First-principles data

NdCrAsO (P4/nmm) by r2SCAN meta-GGA → optical reflectivity R at 450 nm 27 %, optical reflectivity R at 550 nm 23 %, optical reflectivity R at 633 nm 29 %, optical reflectivity R at 650 nm 29 %
Ag2CuSbSe4 (I-42m) by r²SCAN+rVV10 → optical reflectivity R at 450 nm 33 %, optical reflectivity R at 550 nm 25 %, optical reflectivity R at 633 nm 23 %, optical reflectivity R at 650 nm 23 %
LaYRu2Si4 (Pm) by r2SCAN meta-GGA → optical reflectivity R at 450 nm 43 %, optical reflectivity R at 550 nm 44 %, optical reflectivity R at 633 nm 42 %, optical reflectivity R at 650 nm 41 %
Pt6AgB3 (Cm) by r2SCAN meta-GGA → optical reflectivity R at 450 nm 53 %, optical reflectivity R at 550 nm 54 %, optical reflectivity R at 633 nm 58 %, optical reflectivity R at 650 nm 59 %
V2Fe2Co2GeSi (P-4m2) by r2SCAN meta-GGA → optical reflectivity R at 450 nm 63 %, optical reflectivity R at 550 nm 63 %, optical reflectivity R at 633 nm 62 %, optical reflectivity R at 650 nm 61 %
ZnSc4Se2S (P2/m) by r2SCAN meta-GGA → optical reflectivity R at 450 nm 35 %, optical reflectivity R at 550 nm 41 %, optical reflectivity R at 633 nm 44 %, optical reflectivity R at 650 nm 46 %
NiAgZn6 (P4/mmm) by r2SCAN meta-GGA → optical reflectivity R at 450 nm 65 %, optical reflectivity R at 550 nm 67 %, optical reflectivity R at 633 nm 67 %, optical reflectivity R at 650 nm 67 %
TiNbMo (I4mm) by r2SCAN meta-GGA → optical reflectivity R at 450 nm 58 %, optical reflectivity R at 550 nm 60 %, optical reflectivity R at 633 nm 59 %, optical reflectivity R at 650 nm 60 %
La3Pd2Ge7 (P2/m) by r2SCAN meta-GGA → optical reflectivity R at 450 nm 53 %, optical reflectivity R at 550 nm 57 %, optical reflectivity R at 633 nm 59 %, optical reflectivity R at 650 nm 60 %
BiPt3O6 (Cmmm) by r2SCAN meta-GGA → optical reflectivity R at 450 nm 34 %, optical reflectivity R at 550 nm 30 %, optical reflectivity R at 633 nm 32 %, optical reflectivity R at 650 nm 31 %
Y4SbAs2Te (P2/m) by r²SCAN+rVV10 → optical reflectivity R at 450 nm 35 %, optical reflectivity R at 550 nm 33 %, optical reflectivity R at 633 nm 32 %, optical reflectivity R at 650 nm 32 %
CaZrP2 (R-3m) by r2SCAN meta-GGA → optical reflectivity R at 450 nm 26 %, optical reflectivity R at 550 nm 43 %, optical reflectivity R at 633 nm 45 %, optical reflectivity R at 650 nm 45 %
Sc3PdO (I4/mcm) by r2SCAN meta-GGA → optical reflectivity R at 450 nm 42 %, optical reflectivity R at 550 nm 40 %, optical reflectivity R at 633 nm 43 %, optical reflectivity R at 650 nm 44 %
Cu2PS4 (I-42m) by r2SCAN meta-GGA → optical reflectivity R at 450 nm 20 %, optical reflectivity R at 550 nm 13 %, optical reflectivity R at 633 nm 15 %, optical reflectivity R at 650 nm 15 %
Y4RuSe2 (Cmcm) by r²SCAN+rVV10 → optical reflectivity R at 450 nm 35 %, optical reflectivity R at 550 nm 40 %, optical reflectivity R at 633 nm 41 %, optical reflectivity R at 650 nm 41 %
BaSr4Al9 (R-3m) by r2SCAN meta-GGA → optical reflectivity R at 450 nm 56 %, optical reflectivity R at 550 nm 57 %, optical reflectivity R at 633 nm 53 %, optical reflectivity R at 650 nm 53 %